Task: estimate the GGA-PBEsol result for zinc-blende Si$_{0.5}$Ge$_{0.5}$(110) (hydrogen-terminated film, 5.9 Å thick).
Answer: slab thickness between the outermost non-H nuclei 3.863 Å and smallest separation between two non-hydrogen atoms 2.383 Å